Simulation summary

crystal  symmetry  system  theory  remark  result
rhombohedral yttrium oxyfluoride  R-3m, rhombohedral  yttrium-site vanadium  DD-RSH-CAM  less sure for a partly filled d or f shell; the host's gap may be too wide; this method missed its lab check  (2+/+) CTL above the VBM 2.84 eV; (2+/+) CTL below the CBM 5.69 eV; (+/0) CTL above the VBM 3.74 eV; (+/0) CTL below the CBM 4.79 eV; (0/-) CTL above the VBM 5.78 eV; (0/-) CTL below the CBM 2.74 eV
zinc orthostannate  P4122, tetragonal  zinc-site rhenium (Re_Zn), at the 4a Wyckoff position with 6 O nearest neighbours, average distance 2.13 Å  DD-RSH-CAM  spin-orbit coupling matters here, and is left out; less sure for a partly filled d or f shell; the host's gap may be too wide  (4+/3+) CTL above the VBM 1.36 eV; (4+/3+) CTL below the CBM 3.42 eV; (3+/2+) CTL above the VBM 1.85 eV; (3+/2+) CTL below the CBM 2.92 eV; (2+/+) CTL above the VBM 4.40 eV; (2+/+) CTL below the CBM 0.38 eV
Sc adatom on free-standing monolayer 2H-MoTe2  -  -  dielectric-dependent range-separated hybrid r²SCAN  the same atoms are lower as another defect; such values missed their lab check  (+/0) CTL above the VBM 1.34 eV; (+/0) CTL below the CBM 0.57 eV; defect level ε(+1/0) with respect to the vacuum level -4.06 eV; (0/-) CTL above the VBM 1.65 eV; (0/-) CTL below the CBM 0.26 eV; defect level ε(0/-1) with respect to the vacuum level -3.75 eV
rhombohedral bismuth telluride  -  tellurium-site phosphorus (P_Te), at the 6c lattice site, which has 3 bismuth and 2 tellurium atoms as neighbours (mean distance 3.36 Å)  r²SCAN+rVV10 with HSE06 band edges + a hydrogenic model with r²SCAN's band mass  spin-orbit coupling matters here, and is left out; not converged with the cell's size; this method missed its lab check  (0/-) CTL above the VBM 0.00 eV; (0/-) CTL below the CBM 0.84 eV
theta-Al2O3  C2/m  Mg on Al's site next to Si on Al's site, in its lowest form at each charge  HSE06  not checked against measurements  (+/0) CTL above the VBM 0.17 eV; d(ET − EV)/dp, +1/0 level -7 meV/GPa; pressure coefficient of the depth of the (+1/0) charge transition level below the conduction band edge 53 meV/GPa
MgZn3Se4  P-43m  La on Zn's site, an ordered alloy  r²SCAN with HSE06 band edges + a hydrogenic model with r²SCAN's band mass  less sure for a partly filled d or f shell; the host's gap may be too narrow; this method missed its lab check  (+/0) CTL above the VBM 2.61 eV; (+/0) CTL below the CBM 0.03 eV
boron nitride  F-43m, cubic  boron-site magnesium (Mg_B), global-minimum configuration found for each charge state  DD-r²SCAN  not checked against measurements  (+/0) CTL above the VBM 0.29 eV; d(ET − EV)/dp, +1/0 level 0 meV/GPa; pressure coefficient of the depth of the (+1/0) charge transition level below the conduction band edge 4 meV/GPa
wurtzite AlN  P63mc  P on Al's site, net spin 1 μB at charge +1 and 0 μB at charge 0, in a metastable form at charge +1  DD-r²SCAN  one charge is never the lowest (negative U)  (+/0) CTL above the VBM 3.74 eV; (+/0) CTL below the CBM 2.91 eV
hexagonal gallium nitride  -  complex of a vacant gallium site and gallium-site iron (Va_Ga–Fe_Ga), total spin moment of 2 μB in the 0 charge state and 3 μB in the -1 charge state  HISS  the spin is unsure; may be a broken-symmetry spin state; this method missed its lab check  (0/-) CTL above the VBM 1.85 eV; (0/-) CTL below the CBM 2.20 eV
ordered Hf0.5Zr0.5O2  Pc, monoclinic  complex of hafnium-site titanium and hafnium-site aluminum (Ti_Hf–Al_Hf), ordered alloy, lowest-energy configuration for each charge state  HSE06  the pair may not be bound; not checked against measurements  (2-/3-) CTL above the VBM 5.23 eV; d(ET − EV)/dp, -2/-3 level 21 meV/GPa; pressure coefficient of the depth of the (-2/-3) charge transition level below the conduction band edge -10 meV/GPa
diamond cubic Si  Fd-3m  Al on Si's site next to Zn on Si's site, net spin 1 μB at charge 0 and 0 μB at charge -1  HISS  this method missed its lab check  (0/-) CTL above the VBM 0.29 eV; (0/-) CTL below the CBM 1.13 eV
diamond (carbon)  -  complex of substitutional sulfur and substitutional magnesium (S_C–Mg_C), global-minimum configuration found for each charge state  HSE06  the spin is unsure  (2+/+) CTL above the VBM 0.26 eV; d(ET − EV)/dp, +2/+1 level -8 meV/GPa; pressure coefficient of the depth of the (+2/+1) charge transition level below the conduction band edge 13 meV/GPa
ordered In0.5Al0.5P  P-4m2, tetragonal  aluminum-site rhenium (Re_Al)  HSE06  spin-orbit coupling matters here, and is left out; less sure for a partly filled d or f shell  (+/0) CTL above the VBM 0.71 eV; (+/0) CTL below the CBM 1.56 eV; (0/-) CTL above the VBM 1.80 eV; (0/-) CTL below the CBM 0.47 eV
zinc-blende indium phosphide  F-43m, cubic  nitrogen interstitial (N_i)  r²SCAN+rVV10 with HSE06 band edges  a lower state may be missing; a charge may not be stable  (2+/+) CTL above the VBM 0.06 eV; (2+/+) CTL below the CBM 1.36 eV
quartz-type germanium dioxide  -  ruthenium interstitial (Ru_i)  DD-RSH-CAM  a lower state may be missing; less sure for a partly filled d or f shell; an unsure finite-size correction; the carriers may be the host's own; a charge may not be stable; the host's gap may be too wide; this method missed its lab check  (5+/4+) CTL above the VBM 0.63 eV
interstitial Rh in amorphous GeSe  -  averaged over cells with only the lowest-energy site of each counted  r2SCAN  not checked against measurements; a learned potential made the glass  (3+/+) CTL above the VBM 0.11 eV; (+/0) CTL above the VBM 0.49 eV